1. monoclinic Hg₃ZnGe₂Te₈ (C2, monoclinic): MS0 (remark: doubtful: it includes the strain energy of another functional's geometry) energy of mixing from Hg2GeTe4 and Zn2GeTe4 in the I-4 structure 6.516 meV/atom
2. Hf3Zr2C2N3 (I4mm), neutral N vacancy (site 3 of 3), 50-atom cell: r2SCAN+SOC density of states within about 0.4 eV of the Fermi level 0.254 states/eV per atom